Calculated properties

[DFT-r2SCAN] NbAu [P4/nmm, no. 129]: ρ_calc = 13.54 g/cc, decomposition energy ΔEd (compound minus competing phases) = 62 meV atom⁻¹, E_coh = 5.02 eV/atom, total DOS at the Fermi energy = 0.74 per eV per atom
[DFT-r2SCAN] HfWN2 [P-6m2]: ρ_calc = 14.79 g/cc, E_coh = 6.99 eV/atom, total DOS at the Fermi energy = 0.115 per eV per atom
[r²SCAN+rVV10] NdBiO2Cl2 [P4/nmm, no. 129]: ρ_calc = 6.86 g/cc, decomposition energy ΔEd (compound minus competing phases) = 25 meV atom⁻¹
[DFT-r2SCAN] Ca3SbBO3 [P63/mmc, no. 194]: ρ_calc = 3.43 g/cc, decomposition energy ΔEd (compound minus competing phases) = -42 meV atom⁻¹, E_coh = 5.54 eV/atom